Crystal  Space group  System  observed  Functional  Result
tetragonal Ni4Zn (110)  I4/m  thickness t = 7.8 Å  -  vdW-DF2  near-Fermi-level density of states (DOS, window half-width ≈ 0.2 eV) 1.449 states/eV per atom; spin polarization near EF -66.55 %; max. atomic spin moment ms 0.461 Bohr magnetons
hexagonal Mg3Y3CuZn2  P-62m  -  -  HISS  near-Fermi-level density of states (DOS, window half-width ≈ 0.2 eV) 0.575 states/eV per atom
Z-phase TaCrN  P4/nmm  -  -  GGA-PBEsol  near-Fermi-level density of states (DOS, window half-width ≈ 0.2 eV) 0.363 states/eV per atom
rhombohedral La4AgZn2Al (10-10)  R-3m  thickness t = 6.1 Å  -  HSE  near-Fermi-level density of states (DOS, window half-width ≈ 0.2 eV) 0.686 states/eV per atom
rock-salt PuSb  -  -  ordered moment = 0.63 μB (for Pu)  mTASK  near-Fermi-level density of states (DOS, window half-width ≈ 0.2 eV) 2.228 states/eV per atom; Fermi velocity averaged over the Fermi surface 1.223 10⁵ m/s; spin polarization near EF 94.36 %; max. atomic spin moment ms 5.178 Bohr magnetons
NiGeP3  Cc  (010) surface, 15.8 Å film  -  r²SCAN  near-Fermi-level density of states (DOS, window half-width ≈ 0.2 eV) 0.280 states/eV per atom
hexagonal V4N2PAs  P-6m2  -  -  HSE  near-Fermi-level density of states (DOS, window half-width ≈ 0.2 eV) 0.466 states/eV per atom
tetragonal Hf2NiZnN  P4/nmm  -  -  r²SCAN  near-Fermi-level density of states (DOS, window half-width ≈ 0.2 eV) 0.401 states/eV per atom
orthorhombic InGa2Sb3 (110)  C2221  thickness t = 12.0 Å  -  HSE  near-Fermi-level density of states (DOS, window half-width ≈ 0.2 eV) 0.338 states/eV per atom
YNiGa2  Cmcm  (001) surface, 9.9 Å film  -  r²SCAN  near-Fermi-level density of states (DOS, window half-width ≈ 0.2 eV) 0.723 states/eV per atom
orthorhombic MnBiO4  Cmmm  -  -  r²SCAN+rVV10  near-Fermi-level density of states (DOS, window half-width ≈ 0.2 eV) 0.190 states/eV per atom; spin polarization near EF 25.88 %; max. atomic spin moment ms 3.094 Bohr magnetons
tetragonal CuAl5  P4/mmm  -  -  vdW-DF3-opt2  near-Fermi-level density of states (DOS, window half-width ≈ 0.2 eV) 0.369 states/eV per atom